First-principles data

At the RPBE//rev-vdW-DF2 level, the reaction SiHN(C(CH3)(NCH3))(CH3)* → SiN(C(CH3)(NCH3))(CH3)* + H* on Ru(10-15) (remark: not checked against measurements) shows a reaction energy (each species adsorbed separately) of -1.18 eV.
According to RPBE//rev-vdW-DF2, the reaction NHNH* → 2 NH* on Mo(321) (remark: not checked against measurements) has a reaction energy (each species adsorbed separately) of -2.37 eV.
At the RPBE//rev-vdW-DF2 level, Ta(NH<sub>2</sub>)F<sub>3</sub>(ads) → TaF<sub>3</sub>(ads) + NH<sub>2</sub>(ads) on ε-TaN(10-11) (N termination) (remark: this method puts whole depositions too far uphill) shows a reaction energy (each species adsorbed separately) of -0.21 eV.
At the rev-vdW-DF2 level, Si<sub>3</sub>H<sub>8</sub>* → SiH<sub>3</sub>SiH<sub>2</sub>SiH<sub>2</sub>* + H* on Si-precovered Ni/Si-terminated NiSi(111) (2.6 Si/nm²) (in-plane cell area 1.16 nm²) (remark: not checked against measurements) shows a reaction energy (each species adsorbed separately) of -0.79 eV.
At the rev-vdW-DF2//r2SCAN+rVV10 level, the reaction SiH2* → SiH* + H* (decomposition of an adsorbed fragment; the group's H moves to a surface Si atom that is two bonds from its site) bridging the two atoms of one dimer (Si and Si) on otherwise clean Si(001)-2×1 (2.36 nm² cell) (remark: not checked against measurements; the path was followed in a higher electronic state) shows a reaction energy of 0.17 eV.
At the optB88-vdW//rev-vdW-DF2 level, the elementary step SiH<sub>3</sub>CH<sub>3</sub>* → SiH<sub>2</sub>CH<sub>3</sub>* + H* on the Ni-terminated (100) surface of δ-Ni<sub>2</sub>Si (axes b < a < c) (remark: not checked against measurements) shows a reaction energy (each species adsorbed separately) of -0.32 eV.
According to optB88-vdW//rev-vdW-DF2, the elementary step MoF<sub>6</sub>* + SiH<sub>3</sub>* → MoF<sub>5</sub>* + SiH<sub>3</sub>F* on Si-terminated Mo<sub>3</sub>Si(110) (remark: this method puts whole depositions too far uphill) has a reaction energy (each species adsorbed separately) of -1.45 eV.
According to rev-vdW-DF2, the reaction cyclo[CCHCHCHCH]* → CHCHCHCCH* on Hf/N-terminated HfN(100) (remark: not checked against measurements; the program warned about an electronic state) has a reaction energy (each species adsorbed separately) of 1.17 eV.
According to optB88-vdW//rev-vdW-DF2, CH<sub>2</sub>CHC* → CHCHC* + H* on the Al-terminated θ-CuAl<sub>2</sub>(001) surface (remark: not checked against measurements) has a reaction energy (each species adsorbed separately) of 0.47 eV.
According to HSE06-D3(BJ)//r2SCAN+rVV10, the etch step (*Ge)2(*SiH)GeH + F2(g) → (*Ge)2GeHF + *SiHF (F2 breaking the Ge-Si dimer bond) on Si<sub>0.5</sub>Ge<sub>0.5</sub>(100)-(2×1), with one H on each dimer atom (surface area of 1.22 nm² per cell) (remark: not checked against measurements; one random arrangement of the alloy) has a reaction energy (from the separated reactants to the product) of -6.95 eV and a reaction energy (from the separated reactants to the product, at the best site found) of -7.06 eV.
According to optB88-vdW//rev-vdW-DF2, the reaction Mo((CH3)3CN)2(N(CH3)2)2(NH)* → Mo((CH3)3CN)2(HN(CH3)2)(N(CH3)2)N* on Mo/N-terminated β-Mo2N(001) (remark: this method puts whole depositions too far uphill) has a reaction energy (each species adsorbed separately) of 0.11 eV.
According to rev-vdW-DF2, the reaction SiOC(CH3)(CHC(CH3)(O))* → acac* + Si* on Si-terminated NiSi2(111) (acac: acetylacetonate) (remark: not checked against measurements) has a reaction energy (each species adsorbed separately) of 0.24 eV.
According to r2SCAN+rVV10, the reaction SiH2Cl* + H* → SiH2* + HCl(g) (elimination from an adsorbed fragment; the group's Cl leaves with the other site's H, and its Si atom bonds to that site) at two neighbouring atoms of a step's edge (C-SiH2Cl and C-H) on otherwise H-terminated 4H-SiC(0001) with bilayer steps (A = 2.62 nm² per surface cell) (remark: not checked against measurements; the reference surface relaxed to a lower form) has a reaction energy (to the separated products) of 3.32 eV, a reaction energy (to the adsorbed products, before desorption) of 3.09 eV and a desorption energy of the gaseous product of 0.22 eV.
At the rev-vdW-DF2 level, the reaction CH3C(CH)NCCHN* → CH3C(CH)NC* + HCN* on Co/Si-terminated CoSi(100) (remark: not checked against measurements) shows a reaction energy (each species adsorbed separately) of 0.26 eV.
At the RPBE//rev-vdW-DF2 level, the reaction Al(Me-amd)* → Al* + Me-amd* on Al/Rh-terminated RhAl(110) (Me-amd: N,N'-dimethylacetamidinate) (remark: this method puts whole depositions too far uphill) shows a reaction energy (each species adsorbed separately) of 1.66 eV.
According to r2SCAN+rVV10//rev-vdW-DF2, the conversion of CH* + O* to OH* + C* on the Ir(211) slab (remark: not checked against measurements) has a reaction energy (each species adsorbed separately) of 0.24 eV.
According to HSE06-D3(BJ)//r2SCAN+rVV10, the reaction O-H* + Hf(OiPr)4 → O-Hf(OiPr)3* + iPrOH (Hf(OiPr)4 = tetraisopropoxohafnium) on a-TiO<sub>2</sub> slab with 4.1 surface OH per nm² (A = 1.46 nm² per cell) (remark: not checked against measurements; includes a surface proton's move; one patch of a glass that a learned potential made; the path is probably at a poor site) has a reaction energy (from the separated reactants to the adsorbed products) of -2.50 eV, a reaction energy (from the separated reactants to the separated products) of -1.53 eV, a reaction energy (from the separated reactants to the separated products, with the surface annealed) of -2.04 eV and a desorption energy of the gaseous product of 0.97 eV.
According to rev-vdW-DF2, H transfer from adsorbed SiH<sub>2</sub> to the Mo/Si-terminated tetragonal MoSi<sub>2</sub>(110) surface to give SiH* and H* (remark: not checked against measurements) has a reaction energy (each species adsorbed separately) of 0.09 eV.
According to optB88-vdW//r2SCAN+rVV10, the reaction CoCp2 → CoC5H5* + C5H5* (CoCp2 = bis(cyclopentadienyl)cobalt) on clean Cu(111) surface (A = 0.88 nm² per cell) (remark: not checked against measurements) has a reaction energy (from the separated reactants to the adsorbed products, with the surface annealed) of -1.17 eV.
According to rev-vdW-DF2//r2SCAN+rVV10, the ligand transfer F* + SiCl2(CH3)2 → Cl* + SiFCl(CH3)2, which hands Cl to a top Al atom (originally bonded to 3 O and 3 F) on fluorinated alpha-Al<sub>2</sub>O<sub>3</sub>(0001), 15.3 F/nm² (surface area of 1.37 nm² per cell) (remark: not checked against measurements; a surface atom is also pulled from its site; the product has a lower form) has a reaction energy (from the separated reactants to the separated products) of 2.49 eV and a desorption energy of the gaseous product of 1.09 eV.
According to HSE06-D3(BJ)//r2SCAN+rVV10 with a ωB97M-V cluster correction, the etch step (*O)2Si(CH3)2 + HF(g) + H2O(g) → (*O)2SiF(CH3) + CH4(g) + H2O(g) (HF replacing CH3, with H2O as the proton's relay) on amorphous SiO2 with 4.1 Si-CH3 per nm² (at the Si that starts bonded to O at 1.64, O at 1.65, C at 1.84 and C at 1.85 Å, whose 1.85 Å bond breaks, 1.45 nm² cell) (remark: not checked against measurements; may include the release of crowding strain; one patch of a glass that a learned potential made; one site of one small amorphous model) has a reaction energy (from the separated reactants to the separated products) of -1.58 eV and a reaction energy (from the separated reactants to the adsorbed products, before desorption) of -2.06 eV.
According to RPBE//rev-vdW-DF2, the elementary step TiF<sub>3</sub>* + * → TiF<sub>2</sub>* + F* on Al<sub>3</sub>Ti(110) with Al termination (remark: this method puts whole depositions too far uphill) has a reaction energy (each species adsorbed separately) of 0.40 eV.
At the r2SCAN+rVV10//rev-vdW-DF2 level, the elementary step SiHOCH<sub>3</sub>* + * → SiOCH<sub>3</sub>* + H* on NbSi<sub>2</sub>(10-12) with Si termination (remark: not checked against measurements; the surface itself rearranges) shows a reaction energy (each species adsorbed separately) of -0.43 eV.
According to rev-vdW-DF2, the reaction Al(CH3CH(CH2)CH3)3* → Al(CH3CH(CH2)CH3)2* + CH3CH(CH2)CH3* on Al-terminated RuAl(100) (remark: this method puts whole depositions too far uphill) has a reaction energy (each species adsorbed separately) of -0.04 eV.
According to rev-vdW-DF2, SiCl<sub>3</sub>CH<sub>3</sub>(ads) → SiCl<sub>2</sub>CH<sub>3</sub>(ads) + Cl(ads) on Si-terminated C54-phase TiSi<sub>2</sub>(111) (remark: not checked against measurements) has a reaction energy (each species adsorbed separately) of -0.45 eV.
At the r2SCAN+rVV10//rev-vdW-DF2 level, Al(N(CH<sub>3</sub>)<sub>2</sub>)Br<sub>2</sub>* → Al(N(CH<sub>3</sub>)<sub>2</sub>)Br* + Br* on the Al/Sc-terminated Al<sub>3</sub>Sc(111) surface (remark: this method puts whole depositions too far uphill) shows a reaction energy (each species adsorbed separately) of -0.19 eV.
According to RPBE//rev-vdW-DF2, the decomposition of chemisorbed or physisorbed Ti(NH)Cl to surface-bound Ti(NH) and Cl on N/Ti-terminated TiN(100) (remark: this method puts whole depositions too far uphill) has a reaction energy (each species adsorbed separately) of 1.39 eV.
According to optB88-vdW//r2SCAN+rVV10, the reaction [C2H2N3]* + HfCp(NMe2)3 → NMe2* + [C2H2N3]Hf(C5H5)(NMe2)2 (HfCp(NMe2)3 = (cyclopentadienyl)tris(dimethylamido)hafnium) at a full inhibitor layer of 1,2,4-triazole (bound by triazole + NH2* → C2H2N3* + NH3; 3.4 per nm²) on amorphous Si3N4 with 4.3 NH2 and 4.3 NH per nm² (1.16 nm² cell) (remark: not checked against measurements; its edge-sharing tetrahedra may be unusually reactive; one patch of a glass that a learned potential made; the separated products may be too high; the slab has a lower form) has a reaction energy (from the separated reactants to the separated products) of -0.82 eV.
At the RPBE//rev-vdW-DF2 level, the reaction RhCp(CO)2* → Rh(CO)2* + (Cp)* on Si-terminated MnP-type RhSi(011) (axes b < a < c) (remark: this method puts whole depositions too far uphill) shows a reaction energy (each species adsorbed separately) of -0.89 eV.
According to r2SCAN+rVV10, the ligand transfer F* + AlCl(CH3)2 → CH3* + AlFCl(CH3), which hands CH3 to a top Hf atom (originally bonded to 5 F and 3 O; already with 1 CH3 in place of as many F) on F-terminated m-HfO<sub>2</sub>(-111) (18.3 F nm⁻²) (surface area of 1.31 nm² per cell) (remark: not checked against measurements; a surface atom is also pulled from its site; the starting surface has a lower form; the surface is metastable, as it has a lower form) has a reaction energy (from the separated reactants to the adsorbed products, before desorption) of -1.03 eV.
According to optB88-vdW//rev-vdW-DF2, the reaction PFO* → PF* + O* on Rh(111) (remark: not checked against measurements) has a reaction energy (each species adsorbed separately) of 0.11 eV.
At the r2SCAN+rVV10 level, the reaction Si-F + HF → Si-F + HF of one molecule with one Si-F bond in fluorosilicate glass (SiOF) with 7% F (modelled as Si36F8O68) (at one 1.59 Å bond picked for a low product, with the attacked Si bonded to 1 F and 3 O, and the leaving F to 1 Si) (remark: this method missed its lab check on reaction energies; the glass is a bond-switching model; an exchange, so it measures only a rearrangement of the glass) shows a reaction energy (from the free gas and the empty glass, with the by-product removed to the gas, negative if favourable) of 0.00 eV.